Computed values

crystal & space group & system & method & result \\
\hline
NiMn$_{2}$O$_{6}$ & P$\bar{3}$1m & at 600 kelvin & r2SCAN+U & frequency at 50% cumulative lattice thermal conductivity for 100 nm grains 129 cm^-1; frequency at 90% cumulative lattice thermal conductivity for 100 nm grains 306 cm^-1 \\
BaCa$_{2}$F$_{6}$ & C2/m & - & r2SCAN & root-mean-square displacement of barium atoms along a at 298 K 0.149 angstrom; root mean square displacement (RMSD) of Ba along the crystallographic b axis at 298 K 0.102 angstrom; 298 K rms displacement ⟨u_c²⟩^(1/2) of barium atoms 0.105 angstrom; root-mean-square displacement of calcium atoms along a at 298 K 0.105 angstrom; root mean square displacement (RMSD) of Ca along the crystallographic b axis at 298 K 0.103 angstrom; 298 K rms displacement ⟨u_c²⟩^(1/2) of calcium atoms 0.109 angstrom \\
Ca$_{2}$Ni$_{3}$O$_{8}$ & C2/m & - & r2SCAN+U & wavenumber of the most intense infrared band 558 cm^-1; infrared intensity I$_{IR}$ of the strongest IR-active phonon 1820 km/mol; IR intensity summed over all modes 7620 km/mol; highest polar LO phonon frequency 725 cm^-1 \\
CaNi2O4 & P2/c & - & r2SCAN+U & root-mean-square displacement of oxygen atoms along a at 298 K 0.078 angstrom; root mean square displacement (RMSD) of O along the crystallographic b axis at 298 K 0.074 angstrom; 298 K rms displacement ⟨u_c²⟩^(1/2) of oxygen atoms 0.082 angstrom \\
Ba$_{2}$CuO$_{3}$ & Immm & at 600 kelvin & r2SCAN & κ$_{L}$ along a 2.5 W m-1 K-1; κ$_{ph}$ ∥ b 2.9 W m-1 K-1; lattice thermal conductivity along the c axis 2.7 W m-1 K-1 \\
IrSiSe & P2$_{1}$/c & at 600 kelvin & r2SCAN & cubic anharmonicity of the forces at classical thermal amplitudes as a percentage of the harmonic term 17; percentage contribution of four-phonon processes to the scattering of heat-carrying phonons 4; percentage of κ$_{lat}$ carried by phonon coherences 1 \\
molybdenum trioxide (MoO$_{3}$) & R3c & - & r2SCAN & percent change in lattice parameter a per 1% change in volume 0.47; per cent change in c-axis length for a unit-cell volume change of 1 per cent 0.05 \\
CoInTeO6 & P312 & electrons & HSE06 with spin–orbit coupling & Seebeck coefficient α for a doping density of 1e+18/cm³ at 600 K -444 μV/K; Seebeck coefficient α for a doping density of 1e+19/cm³ at 600 K -250 μV/K; Seebeck coefficient α for a doping density of 1e+20/cm³ at 600 K -91 μV/K \\